Calculated properties

rhombohedral cesium dichloroiodide [R-3m, #166]
functional: GGA-PBE
lowest optical phonon at the zone centre (negative if imaginary): 34.51 cm⁻¹

monoclinic zinc metastannate [Cm, #8]
functional: MACE-MPA-0 (machine-learned potential)
lowest optical phonon at the zone centre (negative if imaginary): 66.18 cm⁻¹

tetragonal Be2RuPt [P4/mmm, #123], pressurized to 6 GPa
functional: r2SCAN+rVV10
lowest optical phonon at the zone centre (negative if imaginary): 120.9 cm⁻¹

trigonal Zn2SeTe [P3m1, #156], +2% [0001] uniaxial strain
functional: SevenNet-l3i5 (machine-learned potential)
lowest optical phonon at the zone centre (negative if imaginary): 48.47 cm⁻¹

B1 lithium hydride, -3% (111) biaxial strain
functional: GGA-PBEsol
lowest optical phonon at the zone centre (negative if imaginary): 686.2 cm⁻¹
mean electronic relative permittivity: 4.851
lab value: unstrained LiH (Fm-3m): electronic permittivity = 3.6 (low temperature)

MoSSe, sheet, +1% biaxial strain in its plane
functional: GFN1-xTB (tight binding)
lowest optical phonon at the zone centre (negative if imaginary): 99.92 cm⁻¹

orthorhombic perovskite barium titanate, +2.4% (100) biaxial strain
functional: GGA-PBE
lowest optical phonon at the zone centre (negative if imaginary): 133.0 cm⁻¹

hexagonal WMoS2Se2 [P-6m2, #187], +3.6% (0001) biaxial strain
functional: PBE+D3(BJ)
lowest optical phonon at the zone centre (negative if imaginary): 29.46 cm⁻¹